First-principles data

ZnAl31As31Po (space group R3m, no. 160) by DFT (PBEsol) => volume per atom 23.1 Å³/atom
Sr4GeSi3O8(OH)8 (space group C2, no. 5) by r2SCAN meta-GGA => volume per atom 11.0 Å³/atom